Formula & Symmetry & Case & Functional & Remark & Result \\
\hline
Zr on S's site in free-standing monolayer 2H-MoS2 & - & - & r²SCAN+rVV10 & - & most stable charge with Fermi level in mid gap 0.00 e \\
substitutional Mg on the Se site in freestanding 2H-WSe$_2$ monolayer & - & - & dielectric-dependent range-separated hybrid r²SCAN & - & most stable charge with Fermi level in mid gap 0.00 e; highest stable charge 1 e; lowest stable charge -1 e \\
C_S + C_S defect pair, side by side in one S plane, in free-standing 1L 2H-WS$_2$ & - & - & rev-vdW-DF2 & - & most stable charge with Fermi level in mid gap 0.00 e \\
BN & F-43m & interstitial Zn, with the pure elements as reservoirs & rev-vdW-DF2 with HSE06 band edges & a lower state may be missing; the guest may have taken a host atom's site; not converged with the cell's size; not checked against measurements & most stable charge with Fermi level in mid gap 0.00 e \\
CH on Se's site in free-standing monolayer PdSe2 (pentagonal) & - & - & r²SCAN+rVV10 & - & most stable charge with Fermi level in mid gap -1 e \\